First-principles data

## TiSi2Se6 [P-31m, trigonal]
DFT (PBEsol) results
C33: 113.9 GPa
C44: 46.86 GPa
isotropic Poisson ratio (VRH): 0.294
longitudinal sound speed in the polycrystalline material: 5.164 km/s
polycrystalline transverse sound velocity: 2.791 km/s
Debye temperature from elastic wave velocities: 340.9 K

## Ba3B2Sn3O12 [P-62m]
DFT (PBEsol) results
C33: 228.8 GPa
C44: 30.77 GPa
isotropic Poisson ratio (VRH): 0.346
longitudinal sound speed in the polycrystalline material: 5.795 km/s
polycrystalline transverse sound velocity: 2.809 km/s
Debye temperature from elastic wave velocities: 391.7 K

## CrTiWN3 [P3m1]
DFT (PBEsol) results
C33: 769.9 GPa
C44: 185.4 GPa
isotropic Poisson ratio (VRH): 0.236
longitudinal sound speed in the polycrystalline material: 8.059 km/s
polycrystalline transverse sound velocity: 4.739 km/s
Debye temperature from elastic wave velocities: 747.1 K

## V2B [I4/mcm, tetragonal]
DFT (PBEsol) results
C33: 458.2 GPa
C44: 232.3 GPa
frequency of the highest optical mode at Γ in the computed cell: 635.2 1/cm
isotropic Poisson ratio (VRH): 0.187
longitudinal sound speed in the polycrystalline material: 9.323 km/s
polycrystalline transverse sound velocity: 5.784 km/s

## GaNbO4 [I-4]
DFT (r2SCAN) results
C33: 52.21 GPa
C44: 16.27 GPa
isotropic Poisson ratio (VRH): 0.279
longitudinal sound speed in the polycrystalline material: 4.449 km/s
polycrystalline transverse sound velocity: 2.462 km/s
Debye temperature from elastic wave velocities: 279.5 K

## CuRuHfSi2 [I-4m2, tetragonal]
DFT (PBEsol) results
C33: 298.0 GPa
C44: 71.74 GPa
isotropic Poisson ratio (VRH): 0.336
longitudinal sound speed in the polycrystalline material: 5.545 km/s
polycrystalline transverse sound velocity: 2.756 km/s
Debye temperature from elastic wave velocities: 378.9 K

## PdAuCaGe2 [I-4m2, tetragonal]
DFT (PBEsol) results
C33: 149.2 GPa
C44: 26.76 GPa
isotropic Poisson ratio (VRH): 0.373
longitudinal sound speed in the polycrystalline material: 3.885 km/s
polycrystalline transverse sound velocity: 1.748 km/s
Debye temperature from elastic wave velocities: 219.2 K

## PbSi2CGe2 [P3m1]
DFT (PBEsol) results
C33: 177.1 GPa
C44: 43.24 GPa
isotropic Poisson ratio (VRH): 0.235
longitudinal sound speed in the polycrystalline material: 5.088 km/s
polycrystalline transverse sound velocity: 2.995 km/s
Debye temperature from elastic wave velocities: 362.6 K

## V2TaC2 [R-3m, rhombohedral]
DFT (PBEsol) results
C33: 445.2 GPa
C44: 103.9 GPa
isotropic Poisson ratio (VRH): 0.267
longitudinal sound speed in the polycrystalline material: 6.871 km/s
polycrystalline transverse sound velocity: 3.876 km/s
Debye temperature from elastic wave velocities: 579.3 K

## Zr2As [I4/mmm]
DFT (PBEsol) results
C33: 258.9 GPa
C44: 50.07 GPa
isotropic Poisson ratio (VRH): 0.323
longitudinal sound speed in the polycrystalline material: 5.271 km/s
polycrystalline transverse sound velocity: 2.695 km/s
Debye temperature from elastic wave velocities: 336.2 K

## K2SCl4 [I4/mmm]
DFT (PBEsol) results
C33: 23.63 GPa
C44: 6.47 GPa
isotropic Poisson ratio (VRH): 0.259
longitudinal sound speed in the polycrystalline material: 3.333 km/s
polycrystalline transverse sound velocity: 1.902 km/s
Debye temperature from elastic wave velocities: 205.5 K

## TaMo6 [R-3m]
DFT (PBEsol) results
C33: 411.0 GPa
C44: 140.9 GPa
isotropic Poisson ratio (VRH): 0.302
longitudinal sound speed in the polycrystalline material: 6.161 km/s
polycrystalline transverse sound velocity: 3.283 km/s
Debye temperature from elastic wave velocities: 437.0 K

## AlGaNP [R3m, rhombohedral]
DFT (PBEsol) results
C33: 259.3 GPa
C44: 50.89 GPa
isotropic Poisson ratio (VRH): 0.293
Vickers hardness predicted by an empirical model: 8.325 GPa
longitudinal sound speed in the polycrystalline material: 6.984 km/s
polycrystalline transverse sound velocity: 3.782 km/s

## In3CuSb2S2 [P-4m2, tetragonal]
DFT (PBEsol) results
C33: 59.47 GPa
C44: 23.32 GPa
isotropic Poisson ratio (VRH): 0.347
longitudinal sound speed in the polycrystalline material: 3.791 km/s
polycrystalline transverse sound velocity: 1.835 km/s
Debye temperature from elastic wave velocities: 204.5 K

## ScSeH [P-6m2, hexagonal]
PBE0 results
C33: 220.1 GPa
C44: 79.42 GPa
isotropic Poisson ratio (VRH): 0.192
longitudinal sound speed in the polycrystalline material: 6.397 km/s
polycrystalline transverse sound velocity: 3.950 km/s
Debye temperature from elastic wave velocities: 541.2 K

## Ba2CaWO6 [I4/m]
DFT (r2SCAN) results
C33: 237.7 GPa
C44: 34.79 GPa
isotropic Poisson ratio (VRH): 0.309
longitudinal sound speed in the polycrystalline material: 5.447 km/s
polycrystalline transverse sound velocity: 2.864 km/s
Debye temperature from elastic wave velocities: 387.4 K

## Mg2CdZnS4 [R3m]
DFT (PBEsol) results
C33: 150.4 GPa
C44: 46.49 GPa
isotropic Poisson ratio (VRH): 0.275
longitudinal sound speed in the polycrystalline material: 5.850 km/s
polycrystalline transverse sound velocity: 3.257 km/s
Debye temperature from elastic wave velocities: 415.4 K

## AlLiCs2H6 [P-3m1, trigonal]
DFT (PBEsol) results
C33: 66.76 GPa
C44: 9.50 GPa
frequency of the highest optical mode at Γ in the computed cell: 1437 1/cm
isotropic Poisson ratio (VRH): 0.218
longitudinal sound speed in the polycrystalline material: 3.411 km/s
polycrystalline transverse sound velocity: 2.049 km/s

## Ge2Sc2S2Te3 [R3m]
rVV10 results
C33: 55.94 GPa
C44: 23.81 GPa
isotropic Poisson ratio (VRH): 0.335

## Ti3ZrB2S2 [P3m1, trigonal]
DFT (PBEsol) results
C33: 322.5 GPa
C44: 149.6 GPa
isotropic Poisson ratio (VRH): 0.213
longitudinal sound speed in the polycrystalline material: 8.052 km/s
polycrystalline transverse sound velocity: 4.865 km/s
Debye temperature from elastic wave velocities: 669.9 K

## ZnZr5 [P4/mmm, tetragonal]
hybrid DFT (HSE06) results
C33: 119.5 GPa
C44: 65.75 GPa
isotropic Poisson ratio (VRH): 0.306
longitudinal sound speed in the polycrystalline material: 4.778 km/s
polycrystalline transverse sound velocity: 2.525 km/s
Debye temperature from elastic wave velocities: 300.2 K

## Au3GeS4 [I-42m, tetragonal]
hybrid DFT (HSE06) results
C33: 92.23 GPa
C44: 27.02 GPa
isotropic Poisson ratio (VRH): 0.396

## Au2ScYGe2 [P3m1, trigonal]
DFT (PBEsol) results
C33: 145.9 GPa
C44: 60.16 GPa
isotropic Poisson ratio (VRH): 0.292
longitudinal sound speed in the polycrystalline material: 4.309 km/s
polycrystalline transverse sound velocity: 2.335 km/s
Debye temperature from elastic wave velocities: 289.5 K

## Ti2HfC3 [P3m1, trigonal]
DFT (PBEsol) results
C33: 490.8 GPa
C44: 139.7 GPa
isotropic Poisson ratio (VRH): 0.330

## Ru3Hf5 [P4/mmm, tetragonal]
DFT (PBEsol) results
C33: 260.6 GPa
C44: 85.10 GPa
isotropic Poisson ratio (VRH): 0.286
longitudinal sound speed in the polycrystalline material: 4.543 km/s
polycrystalline transverse sound velocity: 2.485 km/s
Debye temperature from elastic wave velocities: 317.3 K

## TiSi2S6 [P-31m, trigonal]
vdW-DF2 results
C33: 132.3 GPa
C44: 53.29 GPa
isotropic Poisson ratio (VRH): 0.256
longitudinal sound speed in the polycrystalline material: 7.208 km/s
polycrystalline transverse sound velocity: 4.126 km/s
Debye temperature from elastic wave velocities: 511.5 K

## Al4Ga3Sr [P4/mmm, tetragonal]
DFT (PBEsol) results
C33: 119.9 GPa
C44: 45.80 GPa
isotropic Poisson ratio (VRH): 0.254
longitudinal sound speed in the polycrystalline material: 5.151 km/s
polycrystalline transverse sound velocity: 2.959 km/s
Debye temperature from elastic wave velocities: 361.1 K

## V2NbScP2 [I4mm, tetragonal]
DFT (PBEsol) results
C33: 325.0 GPa
C44: 97.55 GPa
isotropic Poisson ratio (VRH): 0.297

## Ta2HfCN2 [I4mm, tetragonal]
DFT (PBEsol) results
C33: 549.8 GPa
C44: 118.3 GPa
directionally averaged bare plasma frequency: 7.768 eV
intraband plasma energy for polarisation parallel to the basal plane: 9.320 eV
free-carrier plasma energy in the c direction: 2.702 eV
direction-averaged resistivity scaling figure of merit (ρ0λ): 7.911 10⁻¹⁶ Ω m²

## PtNiRh4La2B2 [I4/mmm, tetragonal]
DFT (PBEsol) results
C33: 310.1 GPa
C44: 42.16 GPa
isotropic Poisson ratio (VRH): 0.346
longitudinal sound speed in the polycrystalline material: 4.970 km/s
polycrystalline transverse sound velocity: 2.409 km/s
Debye temperature from elastic wave velocities: 327.0 K

## AlCa3N3 [P4/mmm, tetragonal]
hybrid DFT (HSE06) results
C33: 152.3 GPa
C44: 26.17 GPa
isotropic Poisson ratio (VRH): 0.293
longitudinal sound speed in the polycrystalline material: 6.886 km/s
polycrystalline transverse sound velocity: 3.728 km/s
Debye temperature from elastic wave velocities: 488.5 K

## Au2Ti3 [I4/mmm, tetragonal]
DFT (PBEsol) results
C33: 186.4 GPa
C44: 87.30 GPa
isotropic Poisson ratio (VRH): 0.340
longitudinal sound speed in the polycrystalline material: 4.508 km/s
polycrystalline transverse sound velocity: 2.221 km/s
Debye temperature from elastic wave velocities: 291.4 K